DFT results

[r2SCAN ΔSCF on r2SCAN+rVV10 geometries] clean wurtzite ZnO(10-10), surface Zn atom (bonded to 3 O, and to O of the adsorbate; level with the adsorbate-free surface's top heavy atom) beside the adsorbed product of the step MeOH → OMe* + H* (MeOH dissociates at a bond to H), coverage 0.75 × 10¹⁴ cm⁻² (remark: its calibration, in a metal, may not carry over; the product may have lower forms): core-level Zn 2p3/2 binding energy (from the vacuum level of the adsorbate-free surface, calibrated to one measured line) = 1026.70 eV